rhombohedral ordered In0.8Al0.2N (space group R3m, #160) by PBEsol => elastic constant C44 48.75 GPa, Poisson's ratio (Hill average) 0.324, Vickers hardness (empirical estimate) 8.730 GPa, longitudinal speed of sound in a polycrystal 5.894 km/s, transverse speed of sound in a polycrystal 3.009 km/s, elastic Debye temperature 411.9 K
rhombohedral InCd2N (space group R-3m, #166), cell parameters taken from Mg2InN by r²SCAN => mean distance to the nearest neighbour 2.481 Å, mean distance from the Cd site to its 3 nearest neighbours 2.282 Å
monoclinic ScCdAgSe3 (space group Cm, #8) by PBEsol => electron effective mass 0.25 m_e
CaYNO (space group P4/mmm) by B1WC => calculated smallest direct gap 1.675 eV